{"compound": "LaScH₂I₄", "space_group": "C2/m, #12", "method": "LDA", "remark": "doubtful: it includes the strain energy of another functional's geometry", "alloy formation enthalpy from the P63/mmc parent compounds LaHI₂ and ScHI₂ [meV/atom]": 35.32}